DFT results

* Na<sub>6</sub>IrO<sub>6</sub>(O<sub>2</sub>) [P-1]: r²SCAN product of resistivity and electron mean free path along the least favourable axis 354 ×10⁻¹⁶ Ω m², current spin polarization 100 %
* Ti<sub>2</sub>NbBi [P4/mmm]: r²SCAN Bi 6p electron count per atom (filled states) 3.6, centroid of the occupied Bi 6p PDOS (E<sub>F</sub> = 0) -3.77 eV
* Rb<sub>2</sub>YPaTe<sub>4</sub> [P2/m]: r²SCAN+rVV10 size of the spin moment per protactinium atom with spin-orbit interaction included 1.35 μB
* NiCuBi<sub>2</sub> [P-3m1]: r²SCAN formation energy per atom 0.06 eV per atom
* K<sub>3</sub>Hg<sub>2</sub>CdF<sub>9</sub> [P-3m1]: HSE06 calculated minimum vertical gap between the valence and conduction bands 3.46 eV, calculated band gap with SOC 2.97 eV, calculated min. direct gap (incl. SOC) 3.35 eV
* Pd<sub>2</sub>CuSn [Pmmn]: r²SCAN product of resistivity and electron mean free path along the least favourable axis 14.1 ×10⁻¹⁶ Ω m²
* CsBiMnSe<sub>3</sub> [Cmcm]: r²SCAN+rVV10 electron effective mass 0.27 m_0
* Ca<sub>2</sub>AgRh<sub>3</sub>O<sub>8</sub> [R3m]: r²SCAN average QTAIM atomic volume of Ag 21.4 Å^3, average QTAIM atomic volume of Ca 12.5 Å^3, average QTAIM atomic volume of Rh 11.9 Å^3, average QTAIM atomic volume of O 12.3 Å^3
* LaCuZn [Pmma]: r²SCAN average La Bader charge 1.37 e, average Cu Bader charge -0.77 e, average Zn Bader charge -0.60 e
* SrPtAgAl<sub>5</sub> [Imm2]: r²SCAN ⟨ε<sub>2</sub>^inter⟩ (800–2500 nm) 29
* YPdGa<sub>4</sub> [Cmcm]: r²SCAN DOS at the Fermi level 0.26 per eV per atom
* GaPO2S2 [P1]: r²SCAN distance between the nearest phosphorus and oxygen atoms 1.53 Å, distance between the nearest gallium and oxygen atoms 1.85 Å, distance between the nearest phosphorus and sulfur atoms 2.03 Å
* Fr2KAt3 [P-3m1]: r²SCAN+rVV10 formation energy per atom -1.49 eV per atom
* potassium tetrachloroborate [P2<sub>1</sub>/m]: HSE06 calculated minimum vertical gap between the valence and conduction bands 7.59 eV, calculated band gap with SOC 7.33 eV
* AuTi<sub>2</sub>S<sub>4</sub> [Fd-3m]: r²SCAN (remark: metallic, and in good metals electrons carry most of the heat) bulk/shear modulus ratio 3.57, compressional wave velocity 5.09 km s⁻¹, shear sound velocity 2.30 km s⁻¹, average speed of sound 2.59 km s⁻¹, T<sub>Debye</sub> 288 K, lower limit of lattice thermal conductivity 0.75 W/m·K
* Ca<sub>2</sub>Ir<sub>3</sub>CuGe<sub>4</sub> [P-4m2]: r²SCAN DOS(E<sub>F</sub>) (with SOC) 0.51 per eV per atom